First-principles data

## reactant complex of the gas-phase oxidative addition Ru(chd)(CO)2 + Si2H6 → Ru(SiH3)2(chd)(CO)2, singlet; chd: 1,3-cyclohexadiene
ωB97X-D3(BJ) results
length of the silicon–silicon bond that breaks during the reaction: 2.33 Å
Mayer bond index of the scissile Si–Si bond: 0.93
Ru–Si bond length (shorter bond formed by the reaction): 2.43 Å
Mayer bond order of the shorter Ru-Si bond formed in the reaction: 0.66
Ru–Si distance for the longer bond formed in the reaction: 3.81 Å
Mayer bond order of the longer Ru-Si bond formed in the reaction: 0.03